Computed values

formula  theory  entropy of activation at 298 K with respect to the free reactants (singlet channel, 1 bar standard state) [J/(mol K)]  change in zero-point energy on going from the free reactants to the singlet transition state [kJ/mol]
exchange reaction Ta(CH3)3Cl2(g) + GeH4(g) → TaH(CH3)2Cl2(g) + GeH3CH3(g)  ωB97X-D3(BJ)  -177.8  18.3